{"compound": "the reaction CHCHC* → CCHC* + H* on Rh(111) precovered with 4.0 C per nm²", "system": "1.01 nm² cell", "method": "harmonic transition-state theory on rev-vdW-DF2", "remark": "this method missed its lab check on clean surfaces' barriers; the layer rearranges into a higher form than its reference, and a lower one may exist", "log10 of the rate constant of the forward reaction in s⁻¹ at 200 °C": 6.1, "log10 of the rate constant of the forward reaction in s⁻¹ at 300 °C": 7.3, "log10 of the rate constant of the forward reaction in s⁻¹ at 400 °C": 8.2, "300 °C reverse rate constant per site at unit coverages, log10(k/s⁻¹)": 9.1}
{"compound": "CHC(a) → C2(a) + H(a) on the Al-terminated (100) face of RuAl", "method": "harmonic transition-state theory on optB88-vdW//rev-vdW-DF2", "remark": "the same calculation in rev-vdW-DF2 missed its lab check on barriers", "log10 of the rate constant of the forward reaction in s⁻¹ at 200 °C": 7.1, "log10 of the rate constant of the forward reaction in s⁻¹ at 300 °C": 8.1, "log10 of the rate constant of the forward reaction in s⁻¹ at 400 °C": 8.8, "300 °C reverse rate constant per site at unit coverages, log10(k/s⁻¹)": 8.7}
{"compound": "elementary step SiH2SiH2_ad → 2 SiH2_ad on Si-terminated NbSi2(10-12)", "method": "harmonic transition-state theory on RPBE//rev-vdW-DF2", "remark": "an adsorbate has partly split", "log10 of the rate constant of the forward reaction in s⁻¹ at 200 °C": 8.2, "log10 of the rate constant of the forward reaction in s⁻¹ at 300 °C": 8.9, "log10 of the rate constant of the forward reaction in s⁻¹ at 400 °C": 9.4}
{"compound": "the reaction Ru(Me-amd)2(CO)2* → Ru(Me-amd)(CO)2* + Me-amd* on Ru(10-15)", "system": "Me-amd: N,N'-dimethylacetamidinate", "method": "harmonic transition-state theory on RPBE//rev-vdW-DF2", "log10 of the rate constant of the forward reaction in s⁻¹ at 200 °C": 12.5, "log10 of the rate constant of the forward reaction in s⁻¹ at 300 °C": 12.7, "log10 of the rate constant of the forward reaction in s⁻¹ at 400 °C": 12.7, "300 °C reverse rate constant per site at unit coverages, log10(k/s⁻¹)": -8.7, "base-10 logarithm of the reactive sticking coefficient at 300 °C": 0.0}
{"compound": "reaction Ti(N(CH3)2)Cl2* → Ti(N(CH3)2)Cl* + Cl* on Si-terminated C54-TiSi2(111)", "method": "harmonic transition-state theory on rev-vdW-DF2", "remark": "this method missed its lab check on barriers", "log10 of the rate constant of the forward reaction in s⁻¹ at 200 °C": 7.6, "log10 of the rate constant of the forward reaction in s⁻¹ at 300 °C": 8.4, "log10 of the rate constant of the forward reaction in s⁻¹ at 400 °C": 9.0, "300 °C reverse rate constant per site at unit coverages, log10(k/s⁻¹)": 10.8}
{"compound": "reaction Al(MeCp)Cl* → AlCl* + (MeCp)* on Al/Sc-terminated Al3Sc(111)", "method": "harmonic transition-state theory on r2SCAN+rVV10//rev-vdW-DF2", "remark": "the same calculation in rev-vdW-DF2 missed its lab check on barriers; the saddle is mainly another motion than the bond's breaking", "log10 of the rate constant of the forward reaction in s⁻¹ at 200 °C": 9.2, "log10 of the rate constant of the forward reaction in s⁻¹ at 300 °C": 9.7, "log10 of the rate constant of the forward reaction in s⁻¹ at 400 °C": 10.0, "300 °C reverse rate constant per site at unit coverages, log10(k/s⁻¹)": 4.8}
{"compound": "reaction MoO2(CH3C(O)CHC(CH2)O)(acac)* → MoO2(acac)* + CH3C(O)CHC(CH2)O* on Mo(111)", "system": "acac: acetylacetonate", "method": "harmonic transition-state theory on r2SCAN+rVV10//rev-vdW-DF2", "remark": "the same calculation in rev-vdW-DF2 missed its lab check on barriers", "log10 of the rate constant of the forward reaction in s⁻¹ at 200 °C": 7.3, "log10 of the rate constant of the forward reaction in s⁻¹ at 300 °C": 8.4, "log10 of the rate constant of the forward reaction in s⁻¹ at 400 °C": 9.2, "300 °C reverse rate constant per site at unit coverages, log10(k/s⁻¹)": 4.5}
{"compound": "reaction Ru(chd)* → Ru(cyclo[CH2CHCHCHCHCH])* + H* on Ru/Si-terminated CsCl-type RuSi(110)", "system": "chd: 1,3-cyclohexadiene", "method": "harmonic transition-state theory on RPBE//rev-vdW-DF2", "remark": "the barrier may be too low, as DFT didn't follow the whole path", "log10 of the rate constant of the forward reaction in s⁻¹ at 200 °C": 9.2, "log10 of the rate constant of the forward reaction in s⁻¹ at 300 °C": 9.9, "log10 of the rate constant of the forward reaction in s⁻¹ at 400 °C": 10.4, "300 °C reverse rate constant per site at unit coverages, log10(k/s⁻¹)": 10.1}
{"compound": "CH3N(C)CH3* → CH3N(C)CH2* + H* on W(110)", "method": "harmonic transition-state theory on rev-vdW-DF2", "remark": "this method missed its lab check on barriers", "log10 of the rate constant of the forward reaction in s⁻¹ at 200 °C": 6.8, "log10 of the rate constant of the forward reaction in s⁻¹ at 300 °C": 7.8, "log10 of the rate constant of the forward reaction in s⁻¹ at 400 °C": 8.5, "300 °C reverse rate constant per site at unit coverages, log10(k/s⁻¹)": 4.1}
{"compound": "transfer of one chlorine atom from Al(CH3)2Cl* to the surface, leaving Al(CH3)2*, on Al/Ni-terminated NiAl(110) at an initial coverage of 12.8 Al* per nm²", "system": "supercell area of 0.94 nm²", "method": "harmonic transition-state theory on r2SCAN+rVV10//rev-vdW-DF2", "remark": "the same calculation in rev-vdW-DF2 missed its lab check on clean surfaces' barriers; may be too fast, as any rise to the separated fragments isn't counted; further bonds break past the saddle", "log10 of the rate constant of the forward reaction in s⁻¹ at 200 °C": 8.8, "log10 of the rate constant of the forward reaction in s⁻¹ at 300 °C": 9.4, "log10 of the rate constant of the forward reaction in s⁻¹ at 400 °C": 9.9, "base-10 logarithm of the reactive sticking coefficient at 300 °C": 0.0}
{"compound": "the reaction SiH2Br* → SiHBr* + H* on Si-terminated Mo3Si(110)", "method": "harmonic transition-state theory on r2SCAN+rVV10//rev-vdW-DF2", "remark": "the same calculation in rev-vdW-DF2 missed its lab check on barriers", "log10 of the rate constant of the forward reaction in s⁻¹ at 200 °C": 10.1, "log10 of the rate constant of the forward reaction in s⁻¹ at 300 °C": 10.7, "log10 of the rate constant of the forward reaction in s⁻¹ at 400 °C": 11.0, "300 °C reverse rate constant per site at unit coverages, log10(k/s⁻¹)": 11.0}
{"compound": "reaction Me-amd* + HI* → HMe-amd* + I* on Ni(111)", "system": "HMe-amd: N,N'-dimethylacetamidine, Me-amd: N,N'-dimethylacetamidinate", "method": "harmonic transition-state theory on r2SCAN+rVV10//rev-vdW-DF2", "remark": "the same calculation in rev-vdW-DF2 missed its lab check on barriers", "log10(kf/s⁻¹) at 200 °C, per site at unit coverages": 10.4, "log10(kf/s⁻¹) at 300 °C, per site at unit coverages": 10.8, "log10(kf/s⁻¹) at 400 °C, per site at unit coverages": 11.1, "300 °C reverse rate constant per site at unit coverages, log10(k/s⁻¹)": -1.7}